Task: estimate the r2SCAN result for O trapped at a vacancy in Pd (space group Fm-3m) (O next to 3 Pd) (remark: run without spin, though r2SCAN would give the crystal moments).
Answer: closest O-Pd contact 1.98 Å and d(O–V_Pd) with the vacancy at the nearest ideal Pd site 1.21 Å